| formula | symmetry | case | theory | remark | result | experiment |
|---|---|---|---|---|---|---|
| Ba2Li6In | P-3m1 | - | PET-OMat-S (machine-learned potential) | - | arithmetic mean of the Voigt and Reuss shear moduli 5.28 GPa; VRH-averaged elastic modulus E 14.21 GPa; elastic constant C11 26.81 GPa; elastic constant C12 7.05 GPa; elastic constant C13 11.20 GPa; elastic constant C33 25.92 GPa | - |
| NaCd4Bi3 | P4/mmm | - | DFT-r2SCAN | - | density of electronic states g(E) within roughly 0.2 eV on either side of the Fermi level 0.188 states/eV per atom | - |
| YAlI | P-3m1 | - | r²SCAN+D3(BJ) | - | density of electronic states g(E) within roughly 0.2 eV on either side of the Fermi level 0.336 states/eV per atom | - |
| hexagonal zinc telluride | P6_3mc | biaxial ε_∥ = -1.6%, (10-10) plane | TASK | - | conduction-band effective mass 0.22 m_e | unstrained ZnTe (F-43m): electron mass = 0.12 m_e (average weighted mass) |
| BaSrZr2O6 | Imm2 | - | DFT-PBEsol | doubtful | directionally averaged hole effective mass (harmonic mean) 2.433 m_e | - |
| Mn3Ga4 | Immm | - | MACE-MPA-0 (machine-learned potential) | without LO-TO splitting | maximum zone-center phonon frequency (no LO-TO splitting) 236 1/cm | - |
| C3H6Te | P2_1/c | - | r²SCAN+D4 | - | theoretical direct gap E_g,dir 1.298 eV | - |
| InTlCl6 | R-3 | - | SOGGA11 | without LO-TO splitting | maximum zone-center phonon frequency (no LO-TO splitting) 253 1/cm | - |
| Ge3Se4 | C2/m | - | PET-OMAD-S (machine-learned potential) | - | V/N 22.3 Å³/atom | - |
| Ba3LaCu4 | P4/mmm | - | OFR2 | doubtful: it includes the strain energy of another functional's geometry | E_f 0.04 eV per atom | - |
| Pb4SnS2Se3 | R-3m | biaxial ε_∥ = +2%, (0001) plane | DFT-PBEsol | - | V/N 27.4 Å³/atom | - |
| BaIrO2 | Cmcm | +2% biaxial strain in the (010) plane, other dimensions held | HSE12s | - | theoretical band-gap energy 0.00 eV | - |
| Sn2BiScSe2S3 | Cm | biaxial ε_∥ = +1.2%, (001) plane | DFT-r2SCAN | - | theoretical band-gap energy 0.68 eV | - |
| Hf2Al | I4/mmm | - | DFT-PBEsol | - | Debye characteristic temperature from elastic data 254.9 K | - |
| Cd2ZnS2Se | P3m1 | at 6 GPa | DFT-r2SCAN | - | theoretical band-gap energy 1.21 eV | - |
| Ga2CrTeO8 | Cmmm | +2.4% biaxial strain in the (001) plane, other dimensions held | DFT-PBEsol | - | density of electronic states g(E) within roughly 0.4 eV on either side of the Fermi level 0.193 states/eV per atom; spin polarization near the Fermi level 89.34 %; largest on-site spin moment 1.980 μ_B; half-trace of the in-plane stress tensor (compression negative) 9.023 GPa | - |